DFT results

a Zr$_{2}$RhAl$_{3}$(11$\bar{2}$3) slab in #166 was studied in DFT-r2SCAN, where its surface energy equals 1.90 J/m². a MgZnTeSe(20$\bar{2}$1) slab in #156 was studied in DFT-r2SCAN, where its surface energy equals 0.52 J/m². Within r2SCAN+rVV10, the (20-21) surface of LiCl in P63mc is found to have a surface energy of 0.42 J/m². The (031) surface of Y3Ni4Zn2 in Amm2 (no spin) was studied in r2SCAN+rVV10, where its surface energy equals 1.63 J/m². a NbOsB(021) slab in #55 was studied in DFT-r2SCAN, where its surface energy equals 3.33 J/m². Within DFT-r2SCAN, the (210) surface of CuGa3As2Te2 in C2 is found to have a surface energy of 0.54 J/m². Within DFT-r2SCAN, a DyNbO$_{4}$(112) slab in #88 is found to have a surface energy of 1.21 J/m². Within DFT-r2SCAN, the (10-17) surface of Nb2Cr2C3 in R-3m is found to have a surface energy of 1.69 J/m². The (001) surface of ScInS3 in Fddd was studied in DFT-r2SCAN, where its surface energy equals 0.47 J/m². Within DFT-r2SCAN, the (111) surface of CaMgNi4 in F-43m is found to have a surface energy of 1.51 J/m². a Sc$_{4}$GeTe$_{3}$(01$\bar{1}$5) slab in #166 was studied in r2SCAN+rVV10, where its surface energy equals 0.83 J/m². Within DFT-r2SCAN, a cubic pyrochlore Y$_{2}$Ge$_{2}$O$_{7}$(211) slab is found to have a surface energy of 1.54 J/m². Within DFT-r2SCAN, a HoFeCo(112) slab in #74 is found to have a surface energy of 1.79 J/m². a NiIrSbO$_{6}$(111) slab in #102 was studied in r2SCAN+U (remark: may be polar), where its surface energy equals 1.52 J/m². an Ag$_{4}$HgGe$_{2}$S$_{7}$(001) slab in #9 was studied in DFT-r2SCAN, where its surface energy equals 0.31 J/m². a Th$_{2}$Hg(312) slab in #140 was studied in r2SCAN+rVV10, where its surface energy equals 1.36 J/m².